Computed values

At the DFT-r2SCAN level, La2Au4Zn3Al (space group P-4m2) (remark: metallic, and in good metals electrons carry most of the heat) shows a bulk over shear modulus of 7.01, a longitudinal sound speed of 3.34 km/s, a transverse sound speed of 1.16 km/s, a mean sound speed of 1.32 km/s, a Debye temperature of 143 K and a minimum lattice thermal conductivity of 0.42 W/(m K).

At the r2SCAN+U+rVV10 level, PbFeBr5 (space group C2/c) shows a band centre from the valence band top (filled shells, Br 4p) of -2.15 eV.

At the DFT-HSE06 level, Bi2ZnO5 (space group Pbca, No. 61) shows a calculated least direct gap of 1.40 eV, a calculated band gap with spin-orbit coupling of 1.41 eV and a calculated least direct gap with spin-orbit coupling of 1.41 eV.

According to r2SCAN+rVV10, C16H12N2O4PbS (space group P-1) has a shear modulus of 7.8 GPa, a Young's modulus of 20.5 GPa, a Poisson ratio of 0.32, a density of 2.47 g/cm³, a hydrostatic bulk modulus of 17.6 GPa and a universal anisotropy index of 1.9.

At the DFT-r2SCAN level, Y2Pd3AgAl4 (space group P-4m2, No. 115) shows a unscreened plasma energy of free electrons of 5.18 eV, a least unscreened plasma energy over polarisations of 4.03 eV, a lowest plasmon of 12.80 eV, a plasmonic quality −ε1/ε2 at 633 nm of 1.3, a sunlight absorbed by an opaque piece of 30 % and a daylight through a 10 nm film of 45 %.

According to r2SCAN+rVV10, UI2Br2 (space group C2/c, No. 15) has a formation energy of -1.30 eV/atom. When UI2Br2 (phase not stated) is measured, the formation enthalpy is -660.4 kJ/mol (single crystal, 298 K).

According to DFT-r2SCAN, ordered Hf0.5Ti2.5Fe2 (space group P4/mmm, No. 123) has an absorption of a small sphere in water (400 to 700 nm) of 7.9 μm²/μm³ and an absorption of a small sphere in water (700 to 1350 nm) of 3.5 μm²/μm³.

At the DFT-r2SCAN level, VCo3Ni4 (space group I4/mmm) shows a unscreened plasma energy of free electrons of 4.05 eV, a least unscreened plasma energy over polarisations of 3.14 eV, a lowest plasmon of 12.01 eV, a plasmonic quality −ε1/ε2 at 633 nm of 0.23, a sunlight absorbed by an opaque piece of 32 % and a daylight through a 10 nm film of 10 %.

According to r2SCAN+rVV10, ordered MnTe0.5Se1.5 (space group P-3m1, No. 164) has a states at the Fermi level of 0.35 per eV per atom.

At the DFT-r2SCAN level, Ca5Au2Ga2 (space group Cmce, No. 64) shows a mean Bader charge (Ca) of 1.35 e, a mean Bader charge (Au) of -1.72 e and a mean Bader charge (Ga) of -1.65 e.

According to DFT-r2SCAN, BaPtSn2Si (space group I4mm, No. 107) has a formation energy of -0.68 eV/atom.

At the DFT-r2SCAN level, Cu3MgCr8Se16 (space group R3m, No. 160) shows a states at the Fermi level of 0.36 per eV per atom.

At the r2SCAN+rVV10 level, PdTe2Se4 (space group Cmmm, No. 65) shows a states at the Fermi level of 0.49 per eV per atom.

At the DFT-r2SCAN level, Y12ScC7 (space group R-3, No. 148) shows a magnetisation of 0.038 T and a spin polarisation at Fermi level of -37 %.

According to DFT-r2SCAN, Mg4In3Ga3 (space group I-43d) has a field gradient Vzz (Mg) of 1.03 ×10²¹ V/m², a field gradient's asymmetry (Mg) of 0.00, a quadrupole coupling size (Mg) of 4.96 MHz, a highest NQR line (Mg) of 1.49 MHz, a field gradient Vzz (In) of -5.58 ×10²¹ V/m² and a field gradient's asymmetry (In) of 0.00.

According to r2SCAN with spin–orbit coupling, Li2SrHfF8 (space group I-4) has a valence spin splitting of 1 meV and a conduction spin splitting of 16 meV.